wurtzite-type AlN with yttrium substituted on 16.7% of the cation sites, biaxially strained (-1%) (0001) film, single Al40Y8N48 SQS, coherent polarization reversal through the layered hexagonal phase
functional: r2SCAN
remark: the same calculation in r2SCAN+rVV10 missed its lab check; real films switch at far lower fields
Ec,int from the path's maximum slope, forward direction: 38.8 MV/cm
backward intrinsic coercive field (maximum-slope estimate from the switching path): 38.0 MV/cm

polar orthorhombic (Pca21) ZrO2 with uncompensated vacancies on 3.12% of the O sites, stress-free, Zr32O62 cell, uniform polarization reversal through the tetragonal structure
functional: LDA
remark: the same calculation in r2SCAN+rVV10 missed its lab check; real films switch at far lower fields
Ec,int from the path's maximum slope, forward direction: 11.7 MV/cm
backward intrinsic coercive field (maximum-slope estimate from the switching path): 11.7 MV/cm

scandium-doped wurtzite AlN (25% of cation sites) with dopants only in alternate basal planes, zero stress, Al36Sc12N48 supercell, homogeneous polarization switching via the layered hexagonal phase
functional: r²SCAN+rVV10
remark: this method missed its lab check; real films switch at far lower fields
Ec,int from the path's maximum slope, forward direction: 20.4 MV/cm
backward intrinsic coercive field (maximum-slope estimate from the switching path): 20.4 MV/cm

wurtzite-type GaN with scandium substituted on 50% of the cation sites, biaxially strained (-1%) (0001) film, single Ga24Sc24N48 SQS, coherent polarization reversal through the layered hexagonal phase
functional: LDA
remark: the same calculation in r2SCAN+rVV10 missed its lab check; real films switch at far lower fields
Ec,int from the path's maximum slope, forward direction: 17.3 MV/cm
backward intrinsic coercive field (maximum-slope estimate from the switching path): 17.1 MV/cm